1. hexagonal Mn12Gd2As7 (P-6): PBE+U magnetic moment per atom 0.65 μB per atom
2. monoclinic MnCdS2 (C2/m), under biaxial strain of +2% in the (001) plane: GGA-PBE magnetic moment per atom 0.00 μB per atom